First-principles data

compound; space group; method; remark; result
Sn2PdNi; P21/m; PET-OMat-S (machine-learned potential); -; "shear modulus (Hill average) 26.27 GPa; Young's modulus (Hill average) 72.32 GPa; Poisson's ratio (Hill average) 0.377; longitudinal speed of sound in a polycrystal 3.798 km/s; transverse speed of sound in a polycrystal 1.690 km/s; elastic Debye temperature 216.0 K"
Al4In3As4Sb3; R3m; SevenNet-0 (machine-learned potential); -; "shear modulus (Hill average) 18.03 GPa; Young's modulus (Hill average) 48.09 GPa; elastic constant C11 74.83 GPa; elastic constant C12 35.48 GPa; elastic constant C13 33.45 GPa; elastic constant C33 79.38 GPa"
SnNiFe2; P4/mmm; MACE-MPA-0 (machine-learned potential); -; "shear modulus (Hill average) 43.27 GPa; Young's modulus (Hill average) 118.1 GPa; elastic constant C11 170.8 GPa; elastic constant C12 160.6 GPa; elastic constant C13 107.6 GPa; elastic constant C33 213.4 GPa"
Cu2MgSiS4; I-42m; PET-OMat-S (machine-learned potential); -; "shear modulus (Hill average) 29.63 GPa; Young's modulus (Hill average) 78.64 GPa; elastic constant C11 105.1 GPa; elastic constant C12 66.09 GPa; elastic constant C13 61.97 GPa; elastic constant C33 93.85 GPa"
Zn3BeSe4; I-42m; PBEsol; -; "shear modulus (Hill average) 33.34 GPa; Young's modulus (Hill average) 86.06 GPa; elastic constant C11 97.45 GPa; elastic constant C12 54.15 GPa; elastic constant C13 54.00 GPa"
AlGa2NiPd2Ti3; Amm2; SevenNet-0 (machine-learned potential); doubtful: it relaxed to a cell whose proportions differ from the given one's by over 8%; "shear modulus (Hill average) 27.45 GPa; Young's modulus (Hill average) 77.19 GPa; Poisson's ratio (Hill average) 0.406; longitudinal speed of sound in a polycrystal 4.920 km/s; transverse speed of sound in a polycrystal 1.957 km/s; elastic Debye temperature 267.8 K"
NaCrS2; P-3m1; PBEsol; -; "shear modulus (Hill average) 38.31 GPa; Young's modulus (Hill average) 96.09 GPa; elastic constant C11 132.7 GPa; elastic constant C12 42.42 GPa; elastic constant C13 32.59 GPa; elastic constant C33 109.7 GPa"
Co2PdPtFe8; C2/m; EAM (force field); -; "shear modulus (Hill average) 76.96 GPa; Young's modulus (Hill average) 203.8 GPa; Poisson's ratio (Hill average) 0.324; longitudinal speed of sound in a polycrystal 5.383 km/s; transverse speed of sound in a polycrystal 2.748 km/s; elastic Debye temperature 403.1 K"
CaZn2O3; Pmmn; PET-OMat-S (machine-learned potential); -; "shear modulus (Hill average) 51.42 GPa; Young's modulus (Hill average) 133.3 GPa; highest zone-centre vibration of the computed cell 589.4 cm⁻¹; Poisson's ratio (Hill average) 0.296; longitudinal speed of sound in a polycrystal 5.909 km/s; transverse speed of sound in a polycrystal 3.182 km/s"
CsKLaBiS4; P2/m; PET-OMat-S+D3(BJ) (machine-learned potential); -; "shear modulus (Hill average) 21.43 GPa; Young's modulus (Hill average) 54.56 GPa; Poisson's ratio (Hill average) 0.273; longitudinal speed of sound in a polycrystal 3.887 km/s; transverse speed of sound in a polycrystal 2.171 km/s; elastic Debye temperature 232.6 K"
Ir7Pb; Fm-3m; PET-OMAD-S (machine-learned potential); -; "shear modulus (Hill average) 178.4 GPa; Young's modulus (Hill average) 456.8 GPa; elastic constant C11 524.3 GPa; elastic constant C12 257.2 GPa; elastic constant C44 216.6 GPa; Poisson's ratio (Hill average) 0.280"
GaAgClBr3; P1; PBEsol; -; "shear modulus (Hill average) 3.56 GPa; Young's modulus (Hill average) 9.08 GPa; Poisson's ratio (Hill average) 0.277; longitudinal speed of sound in a polycrystal 1.696 km/s; transverse speed of sound in a polycrystal 0.941 km/s"
MnLa2CaO6; R-3; r2SCAN; -; "shear modulus (Hill average) 54.25 GPa; Young's modulus (Hill average) 144.1 GPa; elastic constant C11 241.7 GPa; elastic constant C12 97.50 GPa; elastic constant C13 86.15 GPa; elastic constant C33 235.7 GPa"
Mn2Ni3Ge; P63/mmc; PET-OMat-S (machine-learned potential); -; "shear modulus (Hill average) 61.98 GPa; Young's modulus (Hill average) 161.1 GPa; elastic constant C11 227.2 GPa; elastic constant C12 70.06 GPa; elastic constant C13 83.47 GPa; elastic constant C33 286.5 GPa"
SrGeF; R-3m; PET-MAD-S 1.6 (machine-learned potential); -; "shear modulus (Hill average) 36.53 GPa; Young's modulus (Hill average) 91.15 GPa; elastic constant C11 110.1 GPa; elastic constant C12 37.27 GPa; elastic constant C13 35.60 GPa; elastic constant C33 104.4 GPa"
SrAuAs; P63/mmc; PBEsol; -; "shear modulus (Hill average) 37.14 GPa; Young's modulus (Hill average) 93.43 GPa; elastic constant C11 154.4 GPa; elastic constant C12 64.64 GPa; elastic constant C13 27.80 GPa; elastic constant C33 77.99 GPa"
IrFeNi6; P-3m1; MACE-MPA-0 (machine-learned potential); -; "shear modulus (Hill average) 99.84 GPa; Young's modulus (Hill average) 261.8 GPa; elastic constant C11 385.5 GPa; elastic constant C12 178.3 GPa; elastic constant C13 136.8 GPa; elastic constant C33 406.3 GPa"
NiRuTi2As2; I-42d; MACE-MPA-0 (machine-learned potential); -; "shear modulus (Hill average) 50.11 GPa; Young's modulus (Hill average) 136.3 GPa; elastic constant C11 225.8 GPa; elastic constant C12 136.0 GPa; elastic constant C13 129.4 GPa; elastic constant C33 222.6 GPa"
In2B2Al3As7; R3m; PET-OMat-S (machine-learned potential); -; "shear modulus (Hill average) 34.43 GPa; Young's modulus (Hill average) 88.07 GPa; elastic constant C11 104.1 GPa; elastic constant C12 42.44 GPa; elastic constant C13 39.92 GPa; elastic constant C33 152.8 GPa"
RuGe2; C2/m; PET-OMat-S (machine-learned potential); -; "shear modulus (Hill average) 87.30 GPa; Young's modulus (Hill average) 217.2 GPa; Poisson's ratio (Hill average) 0.244; longitudinal speed of sound in a polycrystal 5.480 km/s; transverse speed of sound in a polycrystal 3.189 km/s; elastic Debye temperature 419.0 K"
CoNb2Sb; P21/m; PET-OMat-S (machine-learned potential); -; "shear modulus (Hill average) 64.74 GPa; Young's modulus (Hill average) 170.3 GPa; Poisson's ratio (Hill average) 0.315; longitudinal speed of sound in a polycrystal 5.281 km/s; transverse speed of sound in a polycrystal 2.744 km/s; elastic Debye temperature 350.8 K"
Nb5C4N; R-3m; PET-OMat-S (machine-learned potential); -; "shear modulus (Hill average) 146.8 GPa; Young's modulus (Hill average) 374.8 GPa; elastic constant C11 469.3 GPa; elastic constant C12 169.6 GPa; elastic constant C13 198.5 GPa; elastic constant C33 445.4 GPa"
In5AgNi3; I-4m2; PET-OMat-S (machine-learned potential); -; "shear modulus (Hill average) 27.78 GPa; Young's modulus (Hill average) 74.35 GPa; elastic constant C11 115.7 GPa; elastic constant C12 58.95 GPa; elastic constant C13 54.67 GPa; elastic constant C33 120.4 GPa"
SnAu2Sb; P-6m2; PET-OMat-S (machine-learned potential); -; "shear modulus (Hill average) 19.75 GPa; Young's modulus (Hill average) 54.48 GPa; elastic constant C11 100.8 GPa; elastic constant C12 64.05 GPa; elastic constant C13 55.84 GPa; elastic constant C33 126.7 GPa"
pyrite-type PbO2; Pa-3; r2SCAN; -; "shear modulus (Hill average) 65.49 GPa; Young's modulus (Hill average) 173.0 GPa; elastic constant C11 232.3 GPa; elastic constant C12 125.0 GPa; elastic constant C44 74.79 GPa; Poisson's ratio (Hill average) 0.321"
Al4PtNiCo2; Pmm2; HSE06; doubtful; "shear modulus (Hill average) 91.79 GPa; Young's modulus (Hill average) 232.5 GPa; Poisson's ratio (Hill average) 0.267; longitudinal speed of sound in a polycrystal 6.019 km/s; transverse speed of sound in a polycrystal 3.396 km/s; elastic Debye temperature 484.5 K"
PdFr2F5; P4/mmm; PET-MAD-S 1.6 (machine-learned potential); -; "shear modulus (Hill average) 15.70 GPa; Young's modulus (Hill average) 40.28 GPa; elastic constant C11 46.78 GPa; elastic constant C12 8.07 GPa; elastic constant C13 24.92 GPa; elastic constant C33 100.9 GPa"
Al4Ir2Fe; I4/mmm; MACE-MPA-0 (machine-learned potential); -; "shear modulus (Hill average) 91.91 GPa; Young's modulus (Hill average) 235.1 GPa; elastic constant C11 264.3 GPa; elastic constant C12 138.4 GPa; elastic constant C13 119.3 GPa; elastic constant C33 315.1 GPa"
TaLiO2; R3m; LDA; -; "shear modulus (Hill average) 98.81 GPa; Young's modulus (Hill average) 250.1 GPa; elastic constant C11 503.6 GPa; elastic constant C12 117.5 GPa; elastic constant C13 38.27 GPa"
AuCuSr4Sb2; P4/mmm; PBEsol; -; "shear modulus (Hill average) 24.80 GPa; Young's modulus (Hill average) 61.88 GPa; elastic constant C11 72.96 GPa; elastic constant C12 29.60 GPa; elastic constant C13 20.55 GPa"
PtMn2Cr; Fm-3m; PET-OMat-S (machine-learned potential); -; "shear modulus (Hill average) 28.52 GPa; Young's modulus (Hill average) 80.26 GPa; elastic constant C11 145.7 GPa; elastic constant C12 143.5 GPa; elastic constant C44 89.97 GPa; Poisson's ratio (Hill average) 0.407"
SnHf2Se6; P-31m; r²SCAN+D3(BJ); -; "shear modulus (Hill average) 19.71 GPa; Young's modulus (Hill average) 49.12 GPa; elastic constant C11 110.0 GPa; elastic constant C12 30.33 GPa; elastic constant C13 9.26 GPa"